Calculated properties

[DFT-LDA] trigonal Zr6C [P-31m, #162]: mean density of states in a window of roughly ±0.2 eV centred on EF = 0.981 states/eV per atom
[DFT (r2SCAN)] orthorhombic PtPdSi [Amm2, #38]: mean density of states in a window of roughly ±0.2 eV centred on EF = 0.204 states/eV per atom
[SCAN] InPSTe2 [Imm2], at 2 GPa: mean density of states in a window of roughly ±0.2 eV centred on EF = 0.366 states/eV per atom
[DFT-LDA] orthorhombic W3CAs [Cmcm, #63]: mean density of states in a window of roughly ±0.2 eV centred on EF = 0.645 states/eV per atom
[optB88-vdW] orthorhombic Hf3GeO [Cmcm, #63], uniaxial strain ε = -1.2% along [100] (remark: doubtful: the k-mesh, or the interpolation on it, may be too coarse): mean density of states in a window of roughly ±0.2 eV centred on EF = 0.301 states/eV per atom
[rVV10] orthorhombic WTe3 [Cmcm, #63], under +5.4% shear between [001] and [100]: mean density of states in a window of roughly ±0.2 eV centred on EF = 0.449 states/eV per atom, energy relative to the unstrained structure = 12.07 meV/atom, shear stress τ = 2.637 GPa
[DFT-LDA] monoclinic Mo2ReSSe5 [Cm, #8], at 8 GPa: mean density of states in a window of roughly ±0.2 eV centred on EF = 0.403 states/eV per atom
[PBEsol+D3] trigonal Sn4Pb [P-3m1, #164], using the In4Pb cell parameters: mean density of states in a window of roughly ±0.2 eV centred on EF = 0.505 states/eV per atom
[MS0] hexagonal Zr3IrCoNiAl3 [P-6, #174]: mean density of states in a window of roughly ±0.2 eV centred on EF = 0.496 states/eV per atom
[DFT (r2SCAN)] VAg2 [Immm] (remark: not the ground state; doubtful): mean density of states in a window of roughly ±0.2 eV centred on EF = 0.950 states/eV per atom, average vF = 2.318 10⁵ m/s, G_Hill = 52.00 GPa, E_Hill = 139.1 GPa, polycrystalline Poisson's ratio ν (Hill average) = 0.338, aggregate compressional wave velocity VP = 4.753 km s⁻¹
[OFR2] rhombohedral AgCu2Al4 [R-3m, #166]: mean density of states in a window of roughly ±0.2 eV centred on EF = 0.280 states/eV per atom
[rVV10] trigonal W2VS5Te [P3m1, #156], using the W2ZrS5Te cell parameters: mean density of states in a window of roughly ±0.2 eV centred on EF = 0.270 states/eV per atom, spin polarization P close to the Fermi level = -60.10 %, G_Hill = 26.49 GPa, E_Hill = 63.54 GPa, elastic stiffness constant C11 = 141.1 GPa, elastic stiffness constant C12 = 29.95 GPa